[r2SCAN+U] MnFe2Ti3(PO4)6 (P1): K/G = 2.73, longitudinal wave speed cL = 7.59 km s⁻¹, S-wave velocity VS = 3.77 km s⁻¹, mean sound velocity vm = 4.23 km s⁻¹, Debye temp. = 545 K, amorphous limit of the lattice thermal conductivity = 1.6 W/m-K
[r²SCAN] CSc3Zn3 (Fd-3m): ħω_p (intraband, unscreened) = 1.77 eV, position of the lowest plasmon resonance = 14.05 eV, LSPR quality factor −ε′/ε″ (λ = 633 nm) = 0.19, opaque-surface solar absorptance α_sol = 47 %, luminous transmittance of a 10 nm thick film = 31 %, mean interband ε″ (800–2500 nm) = 33